Computed values

| Formula | Space group | System | Method | Volume [Å³/atom] |
|---|---|---|---|---|
| ordered Sn1.5Ge1.5N4 | P-6 | (0001) biaxial strain, ε = +1% | PBE | 14.9 |